According to PET-MAD-S 1.6 (machine-learned potential), KRhSe2 in P-3m1 has a mean atomic volume of 23 A^3/atom.
At the DFT-r2SCAN level, a neutral arsenic vacancy (VAs) (site 3 of 3) in GaAl5PAs5 in R3, No. 146 (supercell size: 24 atoms, reference: pure elements) shows an energy of formation of 4.5 eV.
According to DFT-HSE06, a (11-20)-oriented surface of Na2AgAuTe2 in P-6m2, No. 187 (thickness t = 9.3 Å) has a calculated minimum direct band gap of 2.833 eV.
According to rev-vdW-DF2, a 2D form of Zr2SSe3 in Pmn21, No. 31 (1-layer) has an ionization potential (IP) of 6.0 eV.
At the DFT-r2SCAN level, a (110)-oriented surface of BaO6Br2 in C2/c, No. 15 (thickness t = 12.3 Å) shows an average nearest-neighbor distance of 1.778 Å, a slab thickness d between the centres of the outermost atoms of 11.51 Å and a min. internuclear distance of 1.646 Å.
At the SG4 level, a neutral gold antisite on the zinc site (AuZn) in Y2AuZn in Fm-3m, No. 225 (32-atom host supercell) shows a DOS near EF (about ±0.4 eV) of 0.750 states/eV per atom.
According to PET-OMAD-S (machine-learned potential), a neutral zinc vacancy (VZn) in LaZnSi in I-4m2, No. 119 (supercell size: 30 atoms, reference: pure elements) has an energy of formation of 0.8 eV.
According to HSE06+D3(BJ), a sulfur dopant on a tellurium site (STe) (site 2 of 3) in Mo4Se5Te3 in Pm, No. 6 (1-in-6 replacement) has a calculated largest spacing between adjacent energy levels near the Fermi level of 1.237 eV and a calculated E_LUMO − E_HOMO of 1.237 eV.
At the WC level, a (10-10)-oriented surface of Ag3Cu in P63/mmc, No. 194 (thickness t = 9.7 Å) shows a DOS near EF (about ±0.2 eV) of 0.264 states/eV per atom.
According to rev-vdW-DF2, the (100) surface of Mg2InBi in Pmmn (10.6 Å film) (remark: doubtful: the cells may differ in a second way, such as a distortion that only some of them made, so their differences needn't come from the stated change) has a work function of 3.8 eV.
At the DFT-PBEsol level, a ruthenium dopant on a rhodium site (RuRh) in skutterudite RhP3 (1-in-8 replacement) shows a DOS near EF (about ±0.4 eV) of 0.120 states/eV per atom.
According to DFT-HSE06, a neutral niobium vacancy (Vac_Nb) in NbV2Ga2 in C2/m, No. 12 (supercell size: 30 atoms, reference: pure elements) (remark: doubtful: it includes the strain energy of another functional's geometry) has an energy of formation of 2.4 eV.
At the vdW-DF-C09 level, LiHg23Se12Te12 in Cm, No. 8 shows a calculated E_LUMO − E_HOMO of 0.000 eV.
At the DFT-r2SCAN level, a (001)-oriented surface of TiCuSb in I4/mmm, No. 139 (thickness t = 13.4 Å) shows a DOS near EF (about ±0.2 eV) of 0.661 states/eV per atom.
At the DFT-HSE06 level, a (111)-oriented surface of Pt3In8Ga in Pm-3m, No. 221 (thickness t = 3.7 Å) (remark: doubtful) shows a DOS near EF (about ±0.2 eV) of 0.452 states/eV per atom.
According to DFT-HSE06, Ru3Ir2Co in P-3m1 has a DOS near EF (about ±0.4 eV) of 0.656 states/eV per atom, a spin polarization around the Fermi energy of 5.07 % and a largest single-site spin moment (m_max) of 2.204 μ_B.
At the DFT-PBEsol level, the (100) surface of Cs2TlVSe4 in I-42m (4.2 Å film) shows an electron affinity of 3.5 eV.
According to DFT (LDA), a cadmium dopant on a gallium site (CdGa) (5-fold site) in PuGa6 in P4/nbm, No. 125 (1-in-24 replacement) (remark: not the ground state; doubtful: it includes the strain energy of another functional's geometry) has a substitution energy E_sub of 0.8 eV.
According to DFT-HSE06, the (10-10) surface of CaY2Ag6 in P6/mmm (21.0 Å film) has a DOS near EF (about ±0.2 eV) of 0.575 states/eV per atom.
According to DFT-r2SCAN, Pb substituting for Si in HfCu2Si2 in I4/mmm (1 in 10) has a DOS near EF (about ±0.4 eV) of 0.281 states/eV per atom.
At the PBEsol+D3 level, Ag2InSbSe4 in Aem2 shows a calculated E_gap of 1.2 eV.
At the DFT (LDA) level, a nitrogen dopant on a sulfur site (NS) in a sheet of NiSeS (doped with 25% nitrogen) shows a work function of 5.1 eV.
At the DFT-HSE06 level, a (100)-oriented surface of Pb4CdTe5 in C2/m, No. 12 (thickness t = 11.6 Å) shows an ionization potential (IP) of 4.8 eV.
At the DFT-r2SCAN level, a neutral scandium antisite on the tin site (ScSn) (site 2 of 2) in ScCoSn4 in Fmmm, No. 69 (24-atom host supercell) shows a DOS near EF (about ±0.4 eV) of 0.499 states/eV per atom.